DFT-r2SCAN gives Cr21Fe2C6 (Fm-3m) a bulk elastic modulus of 237 GPa.